DFT results

Q: What does G0W0 from r²SCAN (with r²SCAN's spin-orbit coupling added) give for RbCl5 (space group I4/mmm)?
A: The calculated minimum direct band gap (G0W0+SOC) is 4.09 eV and the calculated direct QP gap minus fundamental QP gap (G_0W_0, SOC included) is 0.02 eV.

Q: What does G0W0 from r²SCAN (with r²SCAN's spin-orbit coupling added) give for NbInSrBaO6 (space group No. 216)?
A: The calculated minimum direct band gap (G0W0+SOC) is 5.64 eV and the calculated direct QP gap minus fundamental QP gap (G_0W_0, SOC included) is 0.05 eV.

Q: What does G0W0 from r²SCAN (with r²SCAN's spin-orbit coupling added) give for BiRb2H (space group No. 62)?
A: The calculated minimum direct band gap (G0W0+SOC) is 1.72 eV and the calculated direct QP gap minus fundamental QP gap (G_0W_0, SOC included) is 0.00 eV.

Task: estimate the G0W0 from r²SCAN (with r²SCAN's spin-orbit coupling added) result for GaInS3 (space group No. 160).
Answer: calculated minimum direct band gap (G0W0+SOC) 2.76 eV and calculated direct QP gap minus fundamental QP gap (G_0W_0, SOC included) 0.15 eV

Q: What does G0W0 from r²SCAN (with r²SCAN's spin-orbit coupling added) give for Ba2Na2Po2O (space group No. 139)?
A: The calculated minimum direct band gap (G0W0+SOC) is 2.41 eV and the calculated direct QP gap minus fundamental QP gap (G_0W_0, SOC included) is 0.04 eV.

Task: estimate the G0W0 from r²SCAN (with r²SCAN's spin-orbit coupling added) result for Zn2Li3NaI8 (space group No. 81).
Answer: calculated minimum direct band gap (G0W0+SOC) 5.40 eV and calculated direct QP gap minus fundamental QP gap (G_0W_0, SOC included) 0.00 eV

Q: What does G0W0 from r²SCAN (with r²SCAN's spin-orbit coupling added) give for Bi3NaO4Br2 (space group No. 38)?
A: The calculated minimum direct band gap (G0W0+SOC) is 3.75 eV and the calculated direct QP gap minus fundamental QP gap (G_0W_0, SOC included) is 0.47 eV.

Q: What does G0W0 from r²SCAN (with r²SCAN's spin-orbit coupling added) give for Tl3AsO4 (space group No. 173)?
A: The calculated minimum direct band gap (G0W0+SOC) is 4.36 eV and the calculated direct QP gap minus fundamental QP gap (G_0W_0, SOC included) is 0.21 eV.

Task: estimate the G0W0 from r²SCAN (with r²SCAN's spin-orbit coupling added) result for Ba2H2Te (space group No. 139).
Answer: calculated minimum direct band gap (G0W0+SOC) 2.97 eV and calculated direct QP gap minus fundamental QP gap (G_0W_0, SOC included) 0.01 eV

Q: What does G0W0 from r²SCAN (with r²SCAN's spin-orbit coupling added) give for V2SrTl4O8 (space group No. 4)?
A: The calculated minimum direct band gap (G0W0+SOC) is 3.95 eV and the calculated direct QP gap minus fundamental QP gap (G_0W_0, SOC included) is 0.11 eV.

Q: What does G0W0 from r²SCAN (with r²SCAN's spin-orbit coupling added) give for Na2Ba2OTe2 (space group I4/mmm)?
A: The calculated minimum direct band gap (G0W0+SOC) is 3.18 eV and the calculated direct QP gap minus fundamental QP gap (G_0W_0, SOC included) is 0.15 eV.

Q: What does G0W0 from r²SCAN (with r²SCAN's spin-orbit coupling added) give for CdCN2 (space group No. 166)?
A: The calculated minimum direct band gap (G0W0+SOC) is 4.21 eV and the calculated direct QP gap minus fundamental QP gap (G_0W_0, SOC included) is 0.00 eV.